Simulation summary

| Formula | Symmetry | System | Functional | Remark | net spin moment [Bohr magnetons per atom] |
|---|---|---|---|---|---|
| VFe2Pt3 | - | (110) surface slab, approximately 8 Å in thickness, {110}-oriented with respect to the parent tetragonal axes | DFT-r2SCAN | doubtful | 1.2 |
| Sc3VO6 | R3, no. 146 | - | DFT-PBEsol | - | 0.2 |
| Ca2MnO4 | - | (010) film, about 14 Å thick (on the ordered crystal's own axes), with Pb for the outermost Ca | PBEsol+U | - | 0.4 |
| Fe3As(0001) surface | P6_3/mmc, no. 194 | thickness t = 8.4 Å | DFT-HSE06 | - | 2.3 |
| VAlO3(100) surface | P2_1/m, no. 11 | thickness t = 9.8 Å | HISS | not the ground state | 0.4 |
| Co3CuAl2 | P4mm | (110) surface, 7.9 Å film | DFT-HSE06 | - | 0.9 |
| Fe5Ir4 | I4/mmm | - | DFT-r2SCAN | - | 1.7 |
| FePt5Zn4 | P4/mmm, no. 123 | - | optB88-vdW | - | 0.3 |
| Mg2MnIBr5 | Cm | - | r2SCAN+rVV10 | - | 0.6 |
| WIr3Co2 | - | (110) film, about 8 Å thick (on the ordered crystal's own axes) | DFT-HSE06 | - | 0.8 |
| BiMnSe3 | P21/m | (100) surface, 12.0 Å film | DFT-r2SCAN | - | 0.8 |
| NbRu2Fe | P4/mmm | (110) surface, 11.0 Å film | DFT-HSE06 | - | 1.1 |